CuFe$_2$Se$_3$ (Pnma) by r²SCAN => modulus of rigidity 21 GPa, elastic modulus (E) 55 GPa
Sc2HfO5 (Cmcm), temperature: 300 by Boltzmann equation in r2SCAN => isotropic average of the lattice thermal conductivity at 300 K at the r2SCAN level 12.1 W/(m K), r2SCAN BTE phonon thermal conductivity κ$_{ph}$ in the direction of poorest heat conduction at 300 K 9.05 W/(m K), max-to-min anisotropy ratio of the phonon thermal conductivity at 300 K from r²SCAN BTE calculations 1.51, average phonon linewidth-to-frequency ratio at 300 K from the Boltzmann transport equation with r2SCAN 1.56 %, off-diagonal fraction κ$_{OD}$/κ$_L$ at 300 K (BTE, r2SCAN) 3.20 %